Q: What does strained cells' levels (r2SCAN, without spin-orbit coupling) give for Cu2HgSiS4 (Pmn21)?
A: The valence-band deformation potential is 1.4 eV.

Q: What does strained cells' levels (r2SCAN, without spin-orbit coupling) give for tetragonal BeAl2S4 (I-42m)?
A: The valence-band deformation potential is 1.5 eV.